transition-state theory on r2SCAN+rVV10 predicts that the reaction MoO2Cl2 → MoO2Cl* + Cl* at a full inhibitor layer of 2,2,6,6-tetramethyl-3,5-heptanedione (enol) (bound by Hthd → C11H19O2* + ½ H2; 1.7 per nm²) on bare TiN(100) (1.78 nm² cell, gas at 10 Pa) (remark: not checked against measurements; from a constrained structure, not a true saddle; its electronic state is in doubt; the adsorbed precursor is ionized, so this holds only at about one per cell; the rate leaves out the wait in a deeper state, so may be far too fast; the top may be a constrained point on the way into the layer; with estimated vibrations) has a base-10 logarithm of the per-site net rate in s⁻¹ at 250 °C, assuming no competing reactions of 4.2, a base-10 logarithm of the per-site net rate in s⁻¹ at 400 °C, assuming no competing reactions of 4.2 and a base-10 logarithm of the per-site net rate in s⁻¹ at 550 °C, assuming no competing reactions of 4.1. r2SCAN+rVV10 predicts that an inhibitor layer of (dimethylamino)dimethyl(3,3,3-trifluoropropyl)silane (bound by SiMe2(C2H4CF3)(NMe2) + H* → SiC5H10F3* + C2H7N) on non-crystalline HfO2 with 6.7 surface OH groups per square nanometer (in-plane cell area 1.19 nm², areal density of 0.8 molecules/nm²) (remark: one patch of a glass that a learned potential made) has a mean d_Si-O at the adsorbate-surface interface of 1.63 Å, a mean charge of a molecule's largest adsorbed fragment from Bader analysis of 0.79 e and a change in the surface-normal dipole moment per cell compared with the uninhibited surface, positive if its positive end is on the vacuum side of 0.06 e Å. transition-state theory on optB88-vdW//r2SCAN+rVV10 gives the reaction [C4H9S]* + RuCpEt(CO)2 → Et* + [C4H9S]Ru(C5H5)(CO)2 (RuCpEt(CO)2 = dicarbonyl(cyclopentadienyl)(ethyl)ruthenium) at a full inhibitor layer of butanethiol (bound by BuSH → C4H9S* + ½ H2; 6.1 per nm²), less one molecule per cell, on pristine Cu(111) (supercell area 1.48 nm², p_gas = 10 Pa) (remark: not checked against measurements; from a constrained structure, not a true saddle; the final products' energy is unknown; with estimated vibrations) a base-10 logarithm of the per-site net rate in s⁻¹ at 150 °C, assuming no competing reactions of -47.0, a base-10 logarithm of the per-site net rate in s⁻¹ at 250 °C, assuming no competing reactions of -38.3 and a base-10 logarithm of the per-site net rate in s⁻¹ at 350 °C, assuming no competing reactions of -32.5. transition-state theory on r2SCAN+rVV10 predicts that the reaction [C3H7O]* + HfCl4 → Cl* + [C3H7O]HfCl3 at a full inhibitor layer of isopropanol (bound by iPrOH → C3H7O* + ½ H2; 4.0 per nm²) on bare W(110) (1.48 nm² cell, gas at 10 Pa) (remark: not checked against measurements; a higher saddle may lie on the way; an unconfirmed saddle; with estimated vibrations) has a log10 of the first-order pre-exponential factor for reaction of the adsorbed species in s⁻¹ at 250 °C of 11.3 and a log10 of the forward rate constant from the adsorbed state (s⁻¹) at 250 °C of -0.5. HSE06-D3(BJ)//r2SCAN+rVV10 gives the reaction Ru(C5H5)Et(CO)2* + H2 → RuH(C5H5)(CO)2* + C2H6 on amorphous Si3N4 with 4.3 NH2 and 4.3 NH per nm², carrying the product of RuCpEt(CO)2 → RuC9H10O2* (with new covalent bonds) (surface cell area 1.16 nm²) (remark: not checked against measurements; a higher saddle may lie on the way; an approximate top, which may be no true saddle; its edge-sharing tetrahedra may be unusually reactive; one patch of a glass that a learned potential made; the reference surface relaxed to a lower form; the slab has a lower form) a transition-state energy relative to the separated reactants of 1.79 eV. transition-state theory on optB88-vdW//r2SCAN+rVV10 gives the reaction Ru(EtCp)2 → C14H17Ru* + H* (by C-H scission; Ru(EtCp)2 = bis(ethylcyclopentadienyl)ruthenium) at a full inhibitor layer of bis(dimethylamino)dimethylsilane (bound by SiMe2(NMe2)2 + H* → SiC4H12N* + C2H7N; 2.0 per nm²) on a-MoO3 with 4.1 OH/nm² (Mo native oxide model) (supercell area 1.46 nm², p_gas = 10 Pa) (remark: not checked against measurements; a structure isn't fully relaxed; from a constrained structure, not a true saddle; one patch of a glass that a learned potential made; with estimated vibrations) an Arrhenius activation energy for reaction from the adsorbed state (250 °C) of 1.79 eV, a log10 of the forward rate constant from the adsorbed state (s⁻¹) at 250 °C of -3.6 and a log10 of the site-normalised forward rate (s⁻¹) at 250 °C, reverse step neglected of -9.2. transition-state theory on optB88-vdW//r2SCAN+rVV10 gives H2O adsorbed on a full inhibitor layer of octylphosphonic acid (bound by OctPO3H2 → PC8H18O3* + ½ H2; 5.7 per nm²) on pristine Ru(0001) (surface cell area 1.57 nm²) (remark: r2SCAN+rVV10 missed its lab check on layers' densities and losses; includes a rearrangement of the surface) a kB T² d ln k_des/dT for molecular desorption at 250 °C of 0.87 eV, a log10 of the rate coefficient for molecular desorption in s⁻¹ at 150 °C of 6.6, a log10 of the rate coefficient for molecular desorption in s⁻¹ at 250 °C of 8.6, a log10 of the rate coefficient for molecular desorption in s⁻¹ at 350 °C of 9.9 and a log10 of the rate coefficient for molecular desorption in s⁻¹ at 450 °C of 10.9. transition-state theory on rev-vdW-DF2//r2SCAN+rVV10 gives Mo(CO)6 adsorbed on a full inhibitor layer of (dimethylamino)dimethyl(octyl)silane (bound by SiMe2(nOct)(NMe2) + H* → SiC10H23* + C2H7N; 2.8 per nm²), less one molecule per cell, on amorphous SiO2 with 4.1 OH per nm² (1.45 nm² cell) (remark: not checked against measurements; a better pose may have been missed; one patch of a glass that a learned potential made; the reference layer relaxed to a lower form; the slab has a lower form; with estimated vibrations) a kB T² d ln k_des/dT for molecular desorption at 250 °C of 0.35 eV, a log10 of the rate coefficient for molecular desorption in s⁻¹ at 150 °C of 12.2 and a log10 of the rate coefficient for molecular desorption in s⁻¹ at 250 °C of 13.0. HSE06-D3(BJ)//r2SCAN+rVV10 gives the reaction O-H* + MoF6 → O-MoF5* + HF (with that O pulled off the surface in the product's settled form) on hexagonal La2O3(0001) surface with a hydroxyl density of 10.0 OH/nm² (surface cell area 1.20 nm²) (remark: r2SCAN+rVV10 missed its lab check on barriers; a higher saddle may lie on the way; an unconfirmed saddle; includes a surface proton's move; the slab has a lower form; the surface has many forms, and lower ones may exist) an activation energy Ea referenced to the adsorbed state of 1.89 eV.